DFT results

| crystal | method | remark | result |
|---|---|---|---|
| amorphous (ZnO)₀.₈₂₂(Ga₂O₃)₀.₁₁₁(WO₃)₀.₀₆₇ | r2SCAN with HSE06's shift | a learned potential made the glass | refractive index at 633 nm 2.003 |
| amorphous (HfO₂)₀.₇₀₇(TiO₂)₀.₂₀₇(La₂O₃)₀.₀₈₇ | r2SCAN+rVV10 | a learned potential made the glass | density 7.883 g/cm³; Young's modulus 126 GPa; mean coordination of the cations 6.38; mean bond length 2.150 Å; formation energy -3.67 eV/atom |
| amorphous (SnO₂)₀.₇₁₈(In₂O₃)₀.₂₈₂ | r2SCAN+rVV10 | a learned potential made the glass | density 6.724 g/cm³; Young's modulus 127 GPa; mean coordination of the cations 5.85; mean bond length 2.112 Å; formation energy -1.77 eV/atom |
| amorphous (ZrO₂)₀.₈₃(HfO₂)₀.₁₂(SiO₂)₀.₀₅ | r2SCAN with HSE06's shift | a learned potential made the glass | calculated Tauc gap 5.04 eV; refractive index at 633 nm 2.181 |
| amorphous (SiO₂)₀.₇₀₁(Na₂O)₀.₁₈₂(B₂O₃)₀.₁₁₇ | r2SCAN+rVV10 | a learned potential made the glass | mean bond length 1.858 Å; formation energy -2.75 eV/atom |
| amorphous Ge₄₅Te₅₀Se₅ | r2SCAN with HSE06's shift | a learned potential made the glass; this method failed a lab check: Tauc gap, between like materials | calculated Tauc gap 0.251 eV |
| amorphous Ge21Si9Te47.6Se22.4 | r2SCAN+D3 | a learned potential made the glass | formation energy -0.0561 eV/atom |
| amorphous Al₀.₅Si₀.₃₈La₀.₁₂O₀.₉₃₅N₀.₅₀₃ | HSE06 | a learned potential made the glass | calculated gap with tail states 4.31 eV |
| amorphous Co₆₃Si₁₉P₁₈ | r2SCAN | a learned potential made the glass | density 7.271 g/cm³; mean coordination 11.4; mean bond length 2.462 Å; formation energy -0.238 eV/atom |
| amorphous Ta38Ga26Ti22Si14 oxide | r2SCAN | a learned potential made the glass | static dielectric constant 14.9 |
| amorphous La34Si34Al16P16 oxide | r2SCAN with HSE06's shift | a learned potential made the glass | refractive index at 633 nm 1.722 |
| amorphous Si₀.₉₅B₀.₀₅O₀.₇₁₅N₀.₈₄ | r2SCAN | a learned potential made the glass | static dielectric constant 6.49 |